Simulation summary

Formula & Functional & Remark & Enthalpy of reaction at 298 K [kJ/mol] \\
\hline
gas-phase reaction Al(C2H5)2Cl → Al(C2H5)2 + Cl & rev-vdW-DF2//PBE0-D3(BJ) & not checked against measurements & 493.6 \\